Calculations on an O atom (bonded to 3 In and 1 Ga; 3.32 Å from the defect) at an O vacancy holding one H (charge +1; as H on metal; the missing O was bonded to 4 In; nearest metals In at 2.2 Å, In at 2.3 Å, In at 2.5 Å, In at 2.5 Å and Ga at 3.5 Å) in reduced-density amorphous InGaZnO4 (ρ = 5.53 g cm⁻³) with r²SCAN (remark: such values missed their lab check; a learned potential made the glass) yield a ¹⁷O quadrupole coupling constant (C_Q) of -1.68 MHz and an electric-field-gradient (EFG) asymmetry η of 0.20.